BiTeF (space group P4/nmm), (210) surface by DFT (r2SCAN) (remark: perhaps lowered by a distortion) -> surface energy 0.10 J/m²
PF3(1 0 0) surface (space group Pnma) by r²SCAN+rVV10 -> surface energy 0.09 J/m²
Mn2NiBe intermetallic (space group P4/nmm), (2 1 0) surface plane by DFT (r2SCAN) -> surface energy 2.18 J/m²
SeO2(1 0 1) surface (space group P212121) by r²SCAN+rVV10 -> surface energy 0.26 J/m²
MgHg2 (space group P4/nmm), (102) surface by DFT (r2SCAN) -> surface energy 0.47 J/m²
CsFeF6 (cesium iron fluoride) (space group R-3), (01-12) surface plane by DFT (r2SCAN) -> surface energy 0.15 J/m²
ErMg2Hg3 intermetallic (space group P-3m1), (10-11) surface plane by DFT (LDA) -> surface energy 1.00 J/m²
Zn5N4H14O14(1 1 0) surface (space group C2/m) by r²SCAN+rVV10 -> surface energy 0.44 J/m²